Computed values

We ran r²SCAN+rVV10 on RbK3Cl4 in Im-3m and found that its formation energy from the elements is -2.3 eV atom⁻¹.

When AgMn3O6 in P2/m is calculated with r²SCAN+U, the density is 4.43 g/cm^3 and the decomposition energy (negative if stable) is 78 meV/atom.

We ran r²SCAN+U+rVV10 on Co3CrI8 in Cc and found that its calculated Eg is 0.6 eV.

We ran r2SCAN meta-GGA on MgCo2Ni2Ga3 in P4/mmm and found that its magnetic moment is 0.0 μB per atom.